{"formula": "Sr2MgRh2", "sg": "P4/mbm", "xc": "r2SCAN", "quadrupole coupling size (Mg) [MHz]": 12.7, "highest NQR line (Mg) [MHz]": 3.80, "field gradient Vzz (Rh) [×10²¹ V/m²]": -5.50, "field gradient's asymmetry (Rh)": 0.20}
{"formula": "MgTi2Co3", "sg": "P4/mmm", "xc": "r2SCAN", "quadrupole coupling size (Ti) [MHz]": 5.20, "highest NQR line (Ti) [MHz]": 1.11}
{"formula": "CaCu2F8", "sg": "I422", "xc": "r2SCAN", "quadrupole coupling size (Cu) [MHz]": 129, "highest NQR line (Cu) [MHz]": 64.4, "field gradient Vzz (F) [×10²¹ V/m²]": 20.6, "field gradient's asymmetry (F)": 0.12}
{"formula": "Ti2MoAu2", "sg": "Cmmm", "xc": "r2SCAN", "quadrupole coupling size (Mo) [MHz]": 4.56, "highest NQR line (Mo) [MHz]": 1.34}
{"formula": "Cs3LiPa3Se8", "sg": "R-3m, no. 166", "xc": "r2SCAN+rVV10", "quadrupole coupling size (Li) [MHz]": 0.026, "highest NQR line (Li) [MHz]": 0.013}
{"formula": "SrAl2Te4", "sg": "I4/m, no. 87", "xc": "r2SCAN+rVV10", "quadrupole coupling size (Al) [MHz]": 0.650, "highest NQR line (Al) [MHz]": 0.195, "field gradient Vzz (Te) [×10²¹ V/m²]": -22.8, "field gradient's asymmetry (Te)": 0.29}
{"formula": "CuAlSe2", "sg": "P42/m, no. 84", "xc": "r2SCAN+rVV10", "quadrupole coupling size (Al) [MHz]": 1.89, "highest NQR line (Al) [MHz]": 0.568, "field gradient Vzz (Se) [×10²¹ V/m²]": -4.40, "field gradient's asymmetry (Se)": 0.51}
{"formula": "ordered TiTa0.5Nb0.5", "sg": "P4/mmm, no. 123", "xc": "r2SCAN", "quadrupole coupling size (Ta) [MHz]": 236, "highest NQR line (Ta) [MHz]": 50.6, "field gradient Vzz (Nb) [×10²¹ V/m²]": -1.53, "field gradient's asymmetry (Nb)": 0.00, "quadrupole coupling size (Nb) [MHz]": 11.9, "highest NQR line (Nb) [MHz]": 1.98}
{"formula": "LuGaO3", "sg": "P63/mmc, no. 194", "xc": "r2SCAN", "quadrupole coupling size (Ga) [MHz]": 37.8, "highest NQR line (Ga) [MHz]": 18.9}
{"formula": "C13H7ClF3NO2S", "sg": "P-1, no. 2", "xc": "r2SCAN+rVV10", "quadrupole coupling size (S) [MHz]": 35.3, "highest NQR line (S) [MHz]": 20.0, "field gradient Vzz (Cl) [×10²¹ V/m²]": 35.1, "field gradient's asymmetry (Cl)": 0.14, "quadrupole coupling size (Cl) [MHz]": 69.3, "highest NQR line (Cl) [MHz]": 34.7}
{"formula": "CuCrV4O12", "sg": "C2", "xc": "r2SCAN+U", "quadrupole coupling size (Cr) [MHz]": 3.63, "highest NQR line (Cr) [MHz]": 1.83}
{"formula": "GdZnGe", "sg": "P63/mmc", "xc": "r2SCAN", "quadrupole coupling size (Ge) [MHz]": 14.3, "highest NQR line (Ge) [MHz]": 2.38}